Within optB88-vdW, ordered Ba₀.₅Sr₀.₅Hf₀.₅Zr₀.₅O₃ [Pmmm, #47] (remark: doubtful: the cell and its end members may not have kept one structure) is found to have a ΔH_mix relative to BaSrHf₂O₆ (P4/mmm) and BaSrZr₂O₆ (P4/mmm) of 0.241 meV/atom.